ωB97M-V//ωB97X-D3(BJ) run on dissociative electron ionisation of an isolated CrO2I2 molecule into CrO2I⁺, atomic iodine and 2 outgoing electrons (remark: not checked against measurements; unsure, as CCSD(T) disagrees; the double hybrid and the other functionals disagree; includes a large, rough spin-orbit shift; a ground state's spin is unsure; spin-contaminated) finished: 0 K thermochemical limit for the reaction = 11.35 eV
r2SCAN meta-GGA run on monoclinic ZrO2 [P2_1/c, monoclinic], V_O defect, lowest-energy configuration for each charge state (remark: not checked against measurements) finished: minimum principal component of the elastic dipole tensor, charge state +2, Fermi level at the valence band maximum (positive for expansion) = -5.1 eV, elastic dipole P_mid (intermediate eigenvalue, positive for outward expansion of the crystal), charge +2, EF = VBM = 1.9 eV, largest principal value of the elastic dipole tensor in charge state +2 with the Fermi level at the VBM (positive for lattice expansion) = 4.3 eV
PBE0-D3(BJ)//ωB97X-D3(BJ) run on gas-phase dissociation ZrF2(NMe2) → ZrF2 + NMe2 (remark: not checked against measurements; a ground state's spin is unsure) finished: D_0 = 4.04 eV
r2SCAN on r2SCAN+rVV10 geometries run on hydroxylated m-HfO2(-111) with terminal and bridging OH coverages of 2.3 and 2.3 nm⁻², adsorbed product of the step O-H* + O-HfBr3* → (O)2HfBr2* + HBr (earlier: HfBr4 binds at O-H and loses Br as HBr), adsorption density 0.76 nm⁻² (remark: the product may have lower forms) finished: ΔE_vac relative to the adsorbate-free surface = 0.88 eV